First-principles data

formula; symmetry; system; method; cohesive energy per atom [eV/atom]; experiment
B11 AuTi; P4/nmm, #129; -; DFT (r2SCAN); 4.52; -
BaV2O6·H2O; P212121, #19; -; DFT (r2SCAN); 5.39; -
zircon-type yttrium orthovanadate; -; -; r2SCAN+rVV10; 6.78; -
C15 HfV2; Fd-3m; -; DFT (r2SCAN); 5.22; -
rutile nickel fluoride; -; -; r2SCAN+rVV10; 4.50; cohesive energy = 4.26 eV per atom (heats of formation)
tetragonal Heusler SnFeRh2; -; on the r2SCAN structure; RPA; 5.15; -
chalcopyrite zinc tin arsenide; -; -; r2SCAN+rVV10; 3.07; -
BaZnP2O7; P-1; -; r2SCAN+rVV10; 5.49; -